{"compound": "(101)-oriented α-cristobalite SiO₂ with 4.9 single surface silanol groups per square nanometer", "system": "etch step (*O)2Si(OH)2 + H2O(g) → (*O)Si(OH)3 + *OH (H2O breaking the Si-O back bond; once the site has reacted with 1 H2O), periodic slab with a lateral area of 1.63 nm²", "method": "transition-state theory on HSE06-D3(BJ)//r2SCAN+rVV10 with a ωB97M-V cluster correction", "remark": "r2SCAN+rVV10 missed its lab check on barriers; a higher saddle may lie on the way", "log₁₀[r(1 Torr, 250 °C)/s⁻¹] for reaction from the gas phase (r per free site)": -6.5, "log₁₀[r(1 Torr, 600 °C)/s⁻¹] for reaction from the gas phase (r per free site)": -3.3, "log10(k/s⁻¹) for barrier crossing from the adsorbed state at 25 °C": -12.4, "log10(k/s⁻¹) for barrier crossing from the adsorbed state at 250 °C": -2.0, "log10(k/s⁻¹) for barrier crossing from the adsorbed state at 600 °C": 3.5}